Calculated properties

| Formula | Space group | System | Functional | Remark | Result |
|---|---|---|---|---|---|
| ordered Hf₀.₅Zr₀.₅N(010) slab | C2/m | 8.1 Å film | PW91 | doubtful | density of states within about 0.2 eV of the Fermi level 0.596 states/eV per atom |
| ordered WSe₀.₅Te₁.₅ | Pm | freestanding sheet, 2 layers | vdW-DF-cx | doubtful | density of states within about 0.2 eV of the Fermi level 0.173 states/eV per atom |
| 1T-TiSe₂ | - | - | SCAN | - | density of states within about 0.2 eV of the Fermi level 0.240 states/eV per atom; mean Fermi velocity 3.975 10⁵ m/s |
| Y₄AgHg₂In(112̄0) slab | R3̄m | 12.9 Å film | DFT-LDA | - | density of states within about 0.2 eV of the Fermi level 1.090 states/eV per atom |
| Hf2CN | C2/m | (100) surface, 14.6 Å film | GGA-PBEsol | - | density of states within about 0.2 eV of the Fermi level 0.240 states/eV per atom |
| CrFeAs | P4/nmm | (001) surface, 11.7 Å film | GGA-PBEsol | doubtful | density of states within about 0.2 eV of the Fermi level 0.844 states/eV per atom; spin polarisation near the Fermi level 26.97 %; largest spin moment on one atom 2.247 μB |
| L12 LiAl₃(311) slab | - | 12.1 Å film | GGA-PBE | - | density of states within about 0.2 eV of the Fermi level 0.364 states/eV per atom |
| TiZn | - | (110) slab, about 9 Å thick, with Pd for the outermost Zn | DFT-LDA | - | density of states within about 0.2 eV of the Fermi level 0.909 states/eV per atom |
| YMoSe₃ | P3m1 | freestanding sheet, 2 layers | DFT-LDA | - | density of states within about 0.2 eV of the Fermi level 0.863 states/eV per atom; spin polarisation near the Fermi level 0.06 %; largest spin moment on one atom 0.252 μB |
| Cu | - | - | WC | - | density of states within about 0.2 eV of the Fermi level 0.292 states/eV per atom; mean Fermi velocity 10.98 10⁵ m/s |
| ordered Si₁.₅Sn₀.₅C(112̄0) slab | P3m1 | 7.0 Å film | GGA-PBEsol | - | density of states within about 0.2 eV of the Fermi level 0.179 states/eV per atom |
| HfTi2 | - | (100) film, about 7 Å thick ({111} on the underlying cubic axes), with Nb for the outermost Ti | GGA-PBEsol | - | density of states within about 0.2 eV of the Fermi level 1.509 states/eV per atom |